* RbTlPb2F6 (space group Amm2, no. 38): r²SCAN net spin moment 0.00 μ_B/atom
* NaTaB2O6 (space group Cm, no. 8): HSE06 (remark: without LO-TO splitting) highest phonon wavenumber at q = 0 (without LO–TO splitting) 1407 1/cm
* AlGeSe (space group R-3m, no. 166): r2SCAN+rVV10 electron density-of-states effective mass 1.74 m0, electron effective mass in the lightest direction 0.49 m0, maximum directional electron effective mass 0.77 m0, energy of the next band above the CBM at the same k-point, relative to the CBM 0.31 eV, density of states effective mass of holes mdh 1.61 m0, lowest hole effective mass in any crystal direction 0.27 m0
* CaZrO3 (space group R3c, no. 161): r²SCAN frequency shift per unit pressure of the highest Gamma-point phonon 5.56 cm⁻¹ per GPa, Grüneisen parameter γ of the highest Γ-point mode 1.10, pressure coefficient of the highest-frequency Raman mode 6.31 cm⁻¹ per GPa, minimum Grüneisen parameter of zone-center modes above 50 cm⁻¹ 0.13, bulk modulus B under hydrostatic conditions 152 GPa, highest Γ-point phonon frequency without LO–TO splitting 769 1/cm
* OsSiS (space group Pmn21): r²SCAN static εr 25.0
* Li2HgCl4 (space group I-42m, no. 121): r2SCAN+rVV10, for one domain at 0 K absolute value of the piezoelectric charge constant d33 along the c axis 0.0 pC/N
* Pd5TlSe (space group P4/mmm, no. 123): phonons alone in r2SCAN, at 300 K electron mean free path λ at 300 K (r2SCAN) 8.1 nm
* RbMg2InCl6 (space group P63/mmc, no. 194): the Bethe-Salpeter equation (on r2SCAN's bands) exchange splitting between the lowest singlet and triplet excitons 1236.5 meV, lowest singlet exciton binding energy from the Bethe–Salpeter equation 0.893 eV, first bright exciton energy above S1 0.000 meV
* TlTaO3 (space group Pm-3m, no. 221): r²SCAN calculated smallest direct band-gap energy Eg,dir 0.93 eV
* zavaritskite (BiOF): r2SCAN+rVV10 pressure coefficient of the mean refractive index 2.49 10⁻³ per GPa, max. stress optical coefficient (SOC) 8.22 per TPa, largest longitudinal-mode acousto-optic figure of merit 9.40 10⁻¹⁵ s³/kg
* Na5Li2Hg (space group P4/mmm): r²SCAN fraction of incident solar radiation absorbed by a flat surface 10 %, plasmonic quality factor −ε1/ε2 at 555 nm 4.78, reflectance (555 nm) 88 %, luminous transmittance in daylight (10 nm film) 68 %, reflectance contrast between polarisations at 555 nm 14 points, ratio of the second-largest to the largest principal plasma energy 0.94
* BaY2Si3O10 (space group P21/m, no. 11): HSE06 calculated smallest direct band-gap energy Eg,dir 6.69 eV
* Na2LiI5 (space group C2/m, no. 12): r2SCAN+rVV10 ρ_calc 4.08 g cm⁻³, energy relative to the most stable decomposition products 31 meV per atom, atomization energy per atom 2.44 eV per atom
* CaMg2Pt2 (space group I4/mmm, no. 139): r²SCAN minimum plasma energy ħω_p over all directions 4.43 eV, ħω_p (largest principal component) 7.01 eV, √⟨v_F²⟩ 8.42 10⁵ m/s, resistivity–mean free path product 14.6 10⁻¹⁶ Ω m², ρλ along the best axis 9.0 10⁻¹⁶ Ω m², resistivity times electron mean free path along the axis where the product is largest 21.1 10⁻¹⁶ Ω m²
* TeSe2 (space group C2, no. 5): HSE06 calculated smallest direct band-gap energy Eg,dir 1.63 eV
* CaGa2GeO6 (space group P21/c): DD-r2SCANH with spin-orbit coupling DD-r²SCANH direct–fundamental gap difference Eg,dir − Eg 0.00 eV
* In2ZrBr6 (space group I4/m): r2SCAN+rVV10 with independent particles and HSE06's gap, at long wavelengths long-wavelength birefringence in the independent-particle approximation 0.016, independent-particle refractive index in the long-wavelength limit 2.24
* BaAu2As2 (space group I4/mmm, no. 139): r2SCAN, for the best-conducting or the mean polarisation lowest plasmon energy for the most conductive or the average polarisation 12.64 eV
* K2CaSe2 (space group P-4m2, no. 115): a learned potential, on a structure that the potential relaxed and DFT didn't mean atomic volume of the structure optimised with a machine-learned potential and not with DFT 31.80 Å3/atom, formation energy from a machine-learning potential on its own relaxed structure without DFT relaxation -1.554 eV per atom, MLIP energy above competing phases (MLIP-relaxed structure, no DFT relaxation) 141 meV per atom
* LiInI (space group I4/mmm, no. 139): r2SCAN+rVV10 cell volume per atom 27.8 Å3/atom
* RbHgF3 (space group P21/m): r²SCAN ΔEf -2.09 eV per atom
* K4CaMg3F12 (space group Im-3m, no. 229): a learned potential, at 300 K with vibrations, on a structure that the potential relaxed and DFT didn't mean atomic volume at T = 300 K from a machine-learned force field with lattice vibrations 13.77 Å3/atom
* BaPdP (space group P-6m2, no. 187), wavelength: 633, thickness: 10: r²SCAN lowest of the three principal plasma energies 1.08 eV, width of the transparency window above the lowest plasmon 0.00 eV, reflectance (633 nm) 47 %, plasmonic quality factor −ε1/ε2 at 633 nm 0.00, CIELAB L* 77, color coordinate a* -6
* Mn7CuSi13 (space group Cc, no. 9): HSE06 calculated bandgap energy 1.16 eV